Formula & Space group & System & Functional & Remark & Result \\
\hline
LaAu$_{3}$Al$_{3}$ & - & (100) slab, roughly 9 angstroms thick, using the ordered phase's crystallographic axes & r²SCAN & - & density of states within about 0.2 eV of the Fermi level 0.439 states/eV per atom \\
ordered Cd$_{0.8}$Zn$_{0.2}$Se$_{0.4}$Te$_{0.6}$ & Imm2 & (0 1 0) facet, 4.4 Å thick film & HSE & - & mean distance to the nearest neighbour 2.622 Å; distance between the film's outermost nuclei 2.935 Å; shortest distance between two atoms 2.569 Å \\
ZrPt$_{5}$Sb & P4/mmm & Ta atom occupying a Zr lattice site, substituted fraction x = 1/4 & MACE-MPA-0 (machine-learned potential) & - & substitution energy 1.40 eV \\
ZrMo$_{2}$SiC$_{4}$ & P3m1 & - & PET-OMat-S (machine-learned potential) & - & bulk modulus 186 GPa \\
Ta2Mo3 & P4/mmm & Nb substituting for Mo (site 2 of 4), 16.7% Nb & r²SCAN & - & density of states within about 0.4 eV of the Fermi level 0.733 states/eV per atom \\
ZrP$_{2}$O$_{6}$F$_{2}$ & P$\bar{3}$m1 & 2D sheet, thickness of 2 layers & rVV10 & - & ionization potential 8.09 eV \\
Sr$_{3}$Ta$_{2}$O$_{8}$ & R$\bar{3}$m & - & DD-RSH-CAM & - & onset of strong absorption (10 per μm) 8.413 eV; reflectance at 589 nm 7.890 %; refractive index at 589 nm 1.781; extinction coefficient at 589 nm 0.000; refractive index at 193 nm 2.014; extinction coefficient at 193 nm 0.000 \\
NbNiSi$_{2}$ & P4/nmm & (1 0 0) facet, 8.9 Å thick film & WC & - & net magnetic moment 0.00 μB per atom \\
RuBiPb & Fdd2 & - & r²SCAN & doubtful: the cell and its end members may not have kept one structure & energy of mixing from RuBi2 and RuPb2 in the Pnnm structure 67.56 meV/atom \\
Bi2O2Te & I4/mmm & Ge substituting for Te, 1 in 5 & HSE & - & substitution energy 2.19 eV \\
Ag5Al & P4/mmm & neutral Ag-on-Al antisite, 24-atom cell & r²SCAN & - & density of states within about 0.4 eV of the Fermi level 0.284 states/eV per atom \\
MgCd4S3Te2 & I-4m2 & - & WC & - & mean electron effective mass 0.11 electron masses \\
ZrS2Br2 & - & sheet & r²SCAN & - & electron affinity 4.56 eV \\
Cd$_{4}$AlZn$_{7}$S$_{12}$ & P3m1 & two widely spaced dopants & r²SCAN & doubtful: the reference from which the result counts may be unsound & interaction energy of the pair (negative for attraction) -0.075 eV \\
TiMnPd$_{6}$ & P4/mmm & - & GAM & - & density of states within about 0.4 eV of the Fermi level 0.717 states/eV per atom; spin polarisation near the Fermi level 2.86 %; largest spin moment on one atom 4.172 μB \\
KAgRuCl6 & P312 & neutral K interstitial, 27-atom cell, from the pure elements & GGA-PBEsol & - & formation energy -2.96 eV \\
Rb$_{2}$MnHgCl$_{6}$ & R$\bar{3}$ & neutral Cl vacancy, 30 atoms per supercell, pure elements as reference & HSE & not the ground state; doubtful: it includes the strain energy of another functional's geometry & formation energy 2.25 eV \\
FeRh3Al2 & P4/mmm & Ni substituting for Fe, 1 in 4 & r2SCAN+rVV10 & - & density of states within about 0.4 eV of the Fermi level 0.357 states/eV per atom; spin polarisation near the Fermi level -44.21 %; net spin moment of the cell 14.85 μB; largest spin moment on one atom 3.488 μB \\
gamma-GaSe & - & Ru atom occupying a Ga lattice site (site 2 of 2), substituted fraction x = 1/14 & MS-PBEl & - & net spin moment of the cell 1 μB; largest spin moment on one atom 0.613 μB \\
Cd$_{3}$Se$_{2}$Te & Fdd2 & (0 1 0) facet, 19.8 Å thick film & bond-order (force field) & - & surface energy 0.66 J/m² \\
ordered TaMoSe$_{3.5}$Te$_{0.5}$ & Pm & neutral Mo-on-Ta antisite (next to 4 Se and 2 Te), supercell size: 24 atoms & r²SCAN & - & density of states within about 0.4 eV of the Fermi level 0.480 states/eV per atom \\
ordered Sn$_{0.5}$Ge$_{0.1}$Si$_{0.4}$ & Cm & - & r2SCAN50 & - & calculated widest gap near the Fermi level 2.486 eV; calculated gap between filled and empty levels 2.486 eV \\
Ru$_{2}$NiB$_{2}$ & P4/mbm & - & rev-vdW-DF2 & - & density of states within about 0.4 eV of the Fermi level 0.651 states/eV per atom \\
Ru$_{2}$IrO$_{6}$ & - & (0001) slab, roughly 8 Å in thickness, corresponding to a {111} face of the cubic parent & LDA & - & calculated band gap 0.00 eV \\